First-principles data

When an O atom (bonded to P, and to Cu of the surface) of intact adsorbed POCl3 on clean Cu(111) surface (coverage 1.14 per nm²) is calculated with PBEsol ΔSCF on r²SCAN+rVV10 geometries (remark: not checked against measurements; at best metastable, as a reacted form is lower), the O 1s binding energy shift relative to O bonded to P in gas-phase POCl$_{3}$ (work function of the adsorbate-free surface added) is -1.16 eV.
We ran PBEsol ΔSCF on HSE06 geometries on an O atom (bonded to 3 Ga at 1.93 to 2.04 Å; 3.7 Å from the defect's centre; 4.0 Å into the amorphous InGa3Zn2O8 from the other interface) at an O vacancy with added 2 H (charge +4; 6.2 Å into the amorphous InGa3Zn2O8 from the interface) in a stack of amorphous InGa$_{3}$Zn$_{2}$O$_{8}$ with an amorphous HfO$_{2}$ overlayer (remark: atoms' shifts narrowly missed their lab check; one small model of the interface; includes a wider rearrangement of the stack; atoms move off their sites; the passivant doesn't stay bonded at the defect) and found that its O 1s core-level shift with respect to the mean binding energy in the interior of a-InGa$_{3}$Zn$_{2}$O$_{8}$ without the defect is 0.25 eV, its initial-state O 1s CLS vs. the mean line of the defect-free a-InGa$_{3}$Zn$_{2}$O$_{8}$ interior is 0.37 eV and its total minus initial-state O 1s BE shift, both measured from the mean line inside the amorphous InGa$_{3}$Zn$_{2}$O$_{8}$ with the defect absent is -0.12 eV.
We ran PBEsol ΔSCF on r²SCAN geometries on the complex formed by a lanthanum substitutional on aluminum and a chlorine substitutional on oxygen in α-Al$_{2}$O$_{3}$ (charge +1, atom: O with 4 Al at 1.89 to 2.13 Å and 1 La at 2.68 Å, 2.7 Å from the defect) (remark: such values missed their lab check) and found that its O 1s core-level binding energy shift from the defect-free crystal is 0.37 eV.
We ran r²SCAN ΔSCF on an O atom (neighbours Zn at 1.87 Å (which has 4 O), Zn at 1.91 Å (4 O), Zn at 2.01 Å (4 O), Zn at 2.02 Å (4 O)) in amorphous Ga-Zn oxide (Ga:Zn = 1:5) (defect-free, quenched sample 6) (remark: not checked against measurements; a learned potential made the glass) and found that its O 1s BE shift vs. mean O BE of the defect-free film is 0.15 eV.
We ran LAK ΔSCF on r²SCAN geometries on an O atom (neighbours Zn at 1.99 Å (which has 4 O), In at 2.15 Å (5 O), In at 2.15 Å (5 O), In at 2.17 Å (6 O); 2.56 Å from the defect) at an O vacancy (charge 0; the missing O was bonded to 4 In; nearest metals In at 1.8 Å, In at 2.1 Å, In at 2.4 Å, In at 2.6 Å and In at 3.8 Å) in amorphous In-Ga-Zn-O (In:Ga:Zn = 3:1:1) (remark: not checked against measurements; a learned potential made the glass) and found that its O 1s BE shift vs. mean O BE of the defect-free film is 0.08 eV.
We ran r²SCAN ΔSCF on HSE06 geometries on an O atom (bonded to 3 Zn at 1.94 to 2.08 Å and 1 In at 2.21 Å; 4.9 Å from the defect's centre; 3.3 Å into the amorphous InGaZn4O7 from the interface) at an O vacancy with added N (charge +2; spin moment 1 μB; 0.6 Å into the amorphous HfO2 from the interface) in a stack of amorphous InGaZn$_{4}$O$_{7}$ with an amorphous HfO$_{2}$ overlayer (remark: atoms' shifts narrowly missed their lab check; one small model of the interface; the mean of any spin-split line; includes a wider rearrangement of the stack) and found that its E$_{B}$(O 1s, with defect) − E$_{B}$(O 1s, same atom without defect) is 0.54 eV.
When an O atom (bonded to 1 H at 1.01 Å, 1 Si at 1.71 Å and 1 Zr at 2.25 Å; bonded to the added H; 0.4 Å into the amorphous SiO2 from the interface) at an O vacancy with added 2 H (charge +4; 0.4 Å into the amorphous SiO2 from the interface) in a stack of orthorhombic Hf0.5Zr0.5O2(100) on amorphous SiO2 is calculated with r²SCAN ΔSCF on HSE06 geometries (remark: atoms' shifts narrowly missed their lab check; one small model of the interface; the alloy is an ordered stand-in; the passivant doesn't stay bonded at the defect), the E$_{B}$(O 1s, with defect) − E$_{B}$(O 1s, same atom without defect) is 3.16 eV.
We ran r²SCAN ΔSCF on an O atom (neighbours Ga at 1.86 Å (which has 4 O), Ga at 2.03 Å (4 O), Zn at 2.03 Å (5 O), Zn at 2.07 Å (5 O); 3.77 Å from the defect) at an O vacancy with one H 3.6 Å away (charge -1; as H on metal; the missing O was bonded to 2 Ga and 1 Zn; the metals nearest to the vacant site are Ga at 1.5 Å, Ga at 1.6 Å, Zn at 2.1 Å, Ga at 3.2 Å and Ga at 3.2 Å) in amorphous Ga-Zn-O with Ga:Zn = 2:1 (remark: not checked against measurements; a learned potential made the glass; metals trap two of the electrons; includes a lasting rearrangement of the glass; without the cell's charged background, about 0.2 eV higher per unit of positive charge) and found that its O 1s BE shift vs. mean O BE of the defect-free film is -0.36 eV.
When an O atom (in HO2; bonded to H and O, and to La of the surface; donating an H bond to O) of the adsorbed product of the step OH* + H2O2 → OOH* + H2O on hydroxylated hexagonal La2O3(0001), with 10.0 OH per nm² (coverage 0.83 per nm²) is calculated with r²SCAN ΔSCF on r²SCAN+rVV10 geometries (remark: its lab check passed, but had no case like this; one of several forms of this termination; the surface is metastable, as it has a lower form; the substrate's O line converged slowly; the product may have lower forms; a little less sure, as it converged slowly), the oxygen 1s core-electron binding energy shift (ΔCEBE) from the same level in the substrate is 4.31 eV and the O 1s core-level shift from the substrate line (final-state part only) is 1.16 eV.
We ran PBEsol ΔSCF on r²SCAN geometries on Hf on Y's site next to Si on Y's site in cubic Y2O3 [Ia-3] (charge 0, on the Y site with 6 O at 2.25 to 2.33 Å, atom: O with 1 Hf at 2.05 Å and 2 Y at 2.17 to 2.19 Å, 2.1 Å from the defect) (remark: such values missed their lab check) and found that its O 1s core-level binding energy shift from the defect-free crystal is -0.35 eV.
We ran PBEsol ΔSCF on HSE06 geometries on an O atom (bonded to 2 Si at 1.59 to 1.60 Å with an angle of 168°; 4.0 Å from the defect's centre; 2.9 Å into the amorphous SiO2 from the interface) at a Si dangling bond (backed by three Si, a model of the Pb1 centre) with added F (charge 0; at the interface) in a stack of nitrogen-containing SiO$_{2}$ on the (001) surface of silicon (remark: atoms' shifts narrowly missed their lab check; one small model of the interface) and found that its O 1s core-level shift with respect to the mean binding energy in the interior of a-SiO$_{2}$ without the defect is 0.16 eV, its initial-state O 1s CLS vs. the mean line of the defect-free a-SiO$_{2}$ interior is 0.12 eV and its total minus initial-state O 1s BE shift, both measured from the mean line inside the amorphous SiO$_{2}$ with the defect absent is 0.04 eV.
We ran HSE06 ΔSCF on r²SCAN geometries on an O atom (neighbours Ga at 1.87 Å (which has 4 O), Ga at 1.87 Å (4 O), Ga at 1.88 Å (5 O); 3.82 Å from the defect) at an O vacancy holding one H (charge +1; as H on metal; the missing O was bonded to 1 In and 2 Ga; nearest metals Ga at 2.0 Å, In at 2.1 Å, Ga at 2.2 Å, Ga at 3.1 Å and In at 3.6 Å) in amorphous In-Ga-Zn-O (In:Ga:Zn = 1:4:1) (remark: not checked against measurements; a learned potential made the glass; without the cell's charged background, about 0.2 eV higher per unit of positive charge) and found that its O 1s BE shift vs. mean O BE of the defect-free film is 0.50 eV.
When the complex formed by an oxygen vacancy and a scandium substitutional on zirconium in monoclinic O$_{2}$Zr [P2$_{1}$/c] (charge +1, on the O site with 3 Zr at 2.05 to 2.16 Å, atom: O with 2 Zr at 2.01 to 2.12 Å and 1 Sc at 2.14 Å, 2.1 Å from the defect) is calculated with r²SCAN ΔSCF (remark: such values missed their lab check), the O 1s core-level shift relative to the same site in the perfect crystal is 0.20 eV, the O 1s XPS chemical shift vs. the mean of all oxygen sites in the defect-free crystal is -0.02 eV, the initial-state contribution to the O 1s core-level shift relative to the same site in the perfect crystal is 0.24 eV and the ΔE$_{B}$(O 1s) due to final-state effects (vs. the same site in the pristine host) is -0.04 eV.
When an O atom (bonded to 4 Hf at 2.08 to 2.29 Å; 2.5 Å from the defect's centre; 2.5 Å into the monoclinic HfO2 from the interface) at an O vacancy (charge 0; 3.4 Å into the monoclinic HfO2 from the interface) in a stack of monoclinic HfO$_{2}$(001) film on an amorphous SiO$_{2}$ substrate is calculated with HSE06 ΔSCF (remark: atoms' shifts narrowly missed their lab check; one small model of the interface), the E$_{B}$(O 1s, with defect) − E$_{B}$(O 1s, same atom without defect) is 0.06 eV.
We ran HSE06 ΔSCF on r²SCAN geometries on the complex formed by a nitrogen substitutional on oxygen and a lanthanum substitutional on hafnium in HfO$_{4}$Zr [Pc] (polar orthorhombic phase, Hf and Zr in alternate (001) planes, charge +2, on the O site with 2 Hf at 2.12 to 2.24 Å and 2 Zr at 2.15 to 2.26 Å, atom: O with 1 Hf at 2.08 Å, 2 Zr at 2.12 to 2.22 Å, 1 La at 2.48 Å and 1 N at 2.66 Å, 2.5 Å from the defect) (remark: such values missed their lab check) and found that its O 1s core-level shift relative to the same site in the perfect crystal is 0.33 eV and its O 1s XPS chemical shift vs. the mean of all oxygen sites in the defect-free crystal is 0.57 eV.
When an O atom (bonded to 3 Hf at 2.02 to 2.07 Å; 5.0 Å from the defect's centre; 4.8 Å into the amorphous HfO2 from the other interface) at an O vacancy (charge 0; 4.2 Å into the amorphous HfO2 from the interface) in a stack of a-HfO$_{2}$/ML-WS$_{2}$ is calculated with PBEsol ΔSCF on HSE06+D3(BJ) geometries (remark: atoms' shifts narrowly missed their lab check; one small model of the interface), the O 1s core-level shift with respect to the mean binding energy in the interior of a-HfO$_{2}$ without the defect is 0.26 eV, the initial-state O 1s CLS vs. the mean line of the defect-free a-HfO$_{2}$ interior is 0.20 eV and the total minus initial-state O 1s BE shift, both measured from the mean line inside the amorphous HfO$_{2}$ with the defect absent is 0.06 eV.